Simulation summary

| Compound | Case | Method | Remark | Result |
|---|---|---|---|---|
| amorphous Ta2O5 with 4.7 OH per nm² | reaction O-H* + MoO2Cl2 → O-MoOCl2(OH)* at a full inhibitor layer of bis(dimethylamino)dimethylsilane (bound by SiMe2(NMe2)2 + H* → SiC4H12N* + C2H7N; 3.1 per nm²), less one molecule per cell,, 1.27 nm² cell, gas at 10 Pa | transition-state theory on rev-vdW-DF2//r2SCAN+rVV10 | not checked against measurements; one patch of a glass that a learned potential made; other bonds change too; the product can fall back, so it assumes a further step that takes 1 s; the slab has a lower form; with estimated vibrations | base-10 logarithm of the per-site net rate in s⁻¹ at 250 °C, assuming no competing reactions -8.8; base-10 logarithm of the per-site net rate in s⁻¹ at 400 °C, assuming no competing reactions -9.9; base-10 logarithm of the per-site net rate in s⁻¹ at 550 °C, assuming no competing reactions -10.6 |
| bare W(110) | reaction [C5H4N]* + Ru(tmm)(CO)3 → [C5H4N]Ru(tmm)(CO)2* + CO (Ru(tmm)(CO)3 = tricarbonyl(trimethylenemethane)ruthenium) at a full inhibitor layer of pyridine (bound by pyridine → C5H4N* + ½ H2; 4.7 per nm²), less one molecule per cell,, 1.48 nm² cell, gas at 10 Pa | transition-state theory on optB88-vdW//r2SCAN+rVV10 | not checked against measurements; a structure isn't fully relaxed; an upper limit; from a constrained structure, not a true saddle; the final products' energy is unknown; the true top may be higher; with estimated vibrations | base-10 logarithm of the per-site net rate in s⁻¹ at 150 °C, assuming no competing reactions -8.9; base-10 logarithm of the per-site net rate in s⁻¹ at 250 °C, assuming no competing reactions -7.9; base-10 logarithm of the per-site net rate in s⁻¹ at 350 °C, assuming no competing reactions -7.1 |
| bare TiN(100) surface | reaction Ru(C6H6)(chd) → Ru(chd)* + C6H6* (Ru(C6H6)(chd) = (benzene)(1,3-cyclohexadiene)ruthenium) at a full inhibitor layer of acetic acid (bound by AcOH → C2H3O2* + ½ H2; 5.6 per nm²), lateral cell area 1.78 nm², under 10 Pa of gas | transition-state theory on rev-vdW-DF2//r2SCAN+rVV10 | not checked against measurements; from a constrained structure, not a true saddle; the final products' energy is unknown; with estimated vibrations | base-10 logarithm of the per-site net rate in s⁻¹ at 150 °C, assuming no competing reactions -71.9; base-10 logarithm of the per-site net rate in s⁻¹ at 250 °C, assuming no competing reactions -58.3; base-10 logarithm of the per-site net rate in s⁻¹ at 350 °C, assuming no competing reactions -49.1 |
| amorphous HfO2 with 6.7×10¹⁴ OH/cm² | reaction O-H* + MoO2Cl2 → O-MoO2Cl* + HCl at a full inhibitor layer of acetylacetone (enol) (bound by Hacac + OH* → C5H7O2* + H2O; 3.3 per nm²), less one molecule per cell,, lateral cell area 1.19 nm², under 10 Pa of gas | transition-state theory on optB88-vdW//r2SCAN+rVV10 | not checked against measurements; from a constrained structure, not a true saddle; one patch of a glass that a learned potential made; the products lie above the transition state; with estimated vibrations | base-10 logarithm of the per-site net rate in s⁻¹ at 250 °C, assuming no competing reactions 4.2; base-10 logarithm of the per-site net rate in s⁻¹ at 400 °C, assuming no competing reactions 4.0; base-10 logarithm of the per-site net rate in s⁻¹ at 550 °C, assuming no competing reactions 3.8 |
| amorphous SiO2 with 4.1×10¹⁴ OH/cm² | reaction O-H* + HfCpCl3 → O-Hf(C5H5)Cl2* + HCl (HfCpCl3 = trichloro(cyclopentadienyl)hafnium) at a full inhibitor layer of (dimethylamino)trimethylsilane (bound by SiMe3(NMe2) + H* → SiC3H9* + C2H7N; 2.8 per nm²), less one molecule per cell,, lateral cell area 1.45 nm², under 10 Pa of gas | transition-state theory on r2SCAN+rVV10 | not checked against measurements; one patch of a glass that a learned potential made; the slab has a lower form; with estimated vibrations | base-10 logarithm of the per-site net rate in s⁻¹ at 150 °C, assuming no competing reactions -1.9; base-10 logarithm of the per-site net rate in s⁻¹ at 250 °C, assuming no competing reactions -1.9; base-10 logarithm of the per-site net rate in s⁻¹ at 350 °C, assuming no competing reactions -1.9 |
| Cu2O(100) with 5.6 bridging OH per 100 Å² (model for the native oxide on copper) | reaction O-H* + Ru(dmpd)2 → O-Ru(dmpd)* + Hdmpd (Ru(dmpd)2 = bis(2,4-dimethylpentadienyl)ruthenium), lateral cell area 1.43 nm², under 10 Pa of gas | transition-state theory on rev-vdW-DF2//r2SCAN+rVV10 | this method missed its lab check on sticking probabilities; the saddle may be that of another motion | base-10 logarithm of the per-site net rate in s⁻¹ at 150 °C, assuming no competing reactions -6.1; base-10 logarithm of the per-site net rate in s⁻¹ at 250 °C, assuming no competing reactions -5.1; base-10 logarithm of the per-site net rate in s⁻¹ at 350 °C, assuming no competing reactions -4.4; base-10 logarithm of the per-site net rate in s⁻¹ at 450 °C, assuming no competing reactions -3.8 |
| bare (0001) face of ruthenium | reaction [C6H4N3]H* + Hf(NMe2)4 → [C6H4N3]Hf(NMe2)3* + HNMe2 (Hf(NMe2)4 = tetrakis(dimethylamido)hafnium) at a full inhibitor layer of benzotriazole (bound by benzotriazole → C6H5N3*; 1.9 per nm²), lateral cell area 1.57 nm², under 10 Pa of gas | transition-state theory on rev-vdW-DF2//r2SCAN+rVV10 | not checked against measurements; a higher saddle may lie on the way; with estimated vibrations | base-10 logarithm of the per-site net rate in s⁻¹ at 150 °C, assuming no competing reactions 1.1; base-10 logarithm of the per-site net rate in s⁻¹ at 250 °C, assuming no competing reactions -0.4; base-10 logarithm of the per-site net rate in s⁻¹ at 350 °C, assuming no competing reactions -1.4 |
| amorphous Al2O3 with 7.2×10¹⁴ OH/cm² | reaction O-H* + MoO2Br2 → O-MoO2Br* + HBr at a full inhibitor layer of aniline (bound by aniline + OH* → C6H6N* + H2O; 4.5 per nm²), lateral cell area 1.11 nm², under 10 Pa of gas | transition-state theory on r2SCAN+rVV10 | not checked against measurements; from a constrained structure, not a true saddle; one patch of a glass that a learned potential made; the slab has a lower form; the top may be a constrained point on the way into the layer; with estimated vibrations | base-10 logarithm of the per-site net rate in s⁻¹ at 250 °C, assuming no competing reactions -14.3; base-10 logarithm of the per-site net rate in s⁻¹ at 400 °C, assuming no competing reactions -11.4; base-10 logarithm of the per-site net rate in s⁻¹ at 550 °C, assuming no competing reactions -9.4 |